According to r2SCAN+U, Cu11V6O26 (P-1) has a maximum atomic magnetic moment μ_max of 0.66 Bohr magnetons, a magnetisation μ_0M of 0.00 T and a FM stabilisation energy against the most favourable competing order of -19 meV per magnetic atom.